First-principles data

[HSE] α-GaN, As-Li pair (As_N–Li_Ga), charge -1, spin 1/2, about C3v symmetry, nucleus: Ga with 3 N at 1.93 to 1.95 Å and 1 As at 2.30 Å, 2.3 Å from the atom with the most spin, mean of 3 alike (remark: the isotropic part lacks core polarization): ⁶⁹Ga isotropic hyperfine coupling = -5.92 MHz, dipolar hyperfine coupling T(⁶⁹Ga) (A∥ = A_iso + 2T) = 7.24 MHz